Computed values

According to DFT-HSE06, Y on Hf's site in HfZrO4 (space group Pc) (polar orthorhombic phase, Hf and Zr in alternate (001) planes, charge +1, spin 1, about C1 symmetry, nucleus: O with 2 Hf at 2.06 to 2.12 Å and 1 Zr at 2.19 Å, 2.72 Å from the atom with the most spin) (remark: a lower, rearranged state exists; the defect's images may have set the spin's place) has a ¹⁷O isotropic hyperfine coupling constant of -2.77 MHz, a ¹⁷O anisotropic hfi parameter (A∥ − a)/2 of -3.27 MHz, an oxygen-17 quadrupole coupling constant (QCC) of 1.09 MHz, a η of 0.68, a spin-up minus spin-down electron count in the atom's Voronoi cell of 0.036 electrons and a spin-up minus spin-down s occupation in the atom's PAW sphere of 0.001 electrons.
At the DFT-HSE06 level, platinum on the aluminum site in corundum (Al2O3) (charge -1, spin 1, about C3 symmetry, nucleus: O with 3 Al at 1.79 to 1.92 Å and 1 Pt at 2.09 Å, 2.09 Å from the atom with the most spin, mean of 3 alike) shows a ¹⁷O isotropic hyperfine coupling constant of -33.2 MHz, a ¹⁷O anisotropic hfi parameter (A∥ − a)/2 of -8.61 MHz, an oxygen-17 quadrupole coupling constant (QCC) of 2.41 MHz, a η of 0.63, a spin-up minus spin-down electron count in the atom's Voronoi cell of 0.096 electrons and a spin-up minus spin-down s occupation in the atom's PAW sphere of 0.008 electrons.